Computed values

## Ba₂BiO₆Y (R-3)
DFT-r2SCAN results
calculated gap's slope with the logarithm of the volume: -7.61 eV
gap's slope with pressure: 59.9 meV per GPa
calculated least direct gap's slope with the logarithm of the volume: -7.61 eV